DFT results

crystal	case	method	d_min(Hf_ads-Cu_surf) [Å]
HfI4 adsorbed on bare Cu(111)	coverage 1.14 per nm², intact	vdW-DF2	2.57